{"compound": "gaseous TaHF2", "system": "name: difluorohydridotantalum", "method": "ωB97M-V without VV10//ωB97X-D3(BJ)", "remark": "not checked against measurements; a ground state's spin is unsure", "static isotropic electronic polarizability α_iso [Å3]": 6.95}
{"compound": "CH3CH2CH2N(CH3)CH3 adsorbed on Ni/Si-terminated NiSi(111)", "method": "rev-vdW-DF2", "d(N_ads–Si_surf), shortest [angstrom]": 2.08, "largest C-C bond length inside the adsorbate [angstrom]": 1.53, "longest C–N bond in the adsorbed species [angstrom]": 1.51}